Computed values

Compound & Symmetry & Functional & Remark & Energy of mixing ΔE$_{mix}$ (reference states: In$_{8}$P$_{3}$Sb$_{5}$ and In$_{8}$As$_{3}$Sb$_{5}$, both in space group Cm) [meV per atom] \\
\hline
In$_{8}$AsP$_{2}$Sb$_{5}$ & No. 8 & hybrid DFT (HSE06) & doubtful: it includes the strain energy of another functional's geometry & 0.293 \\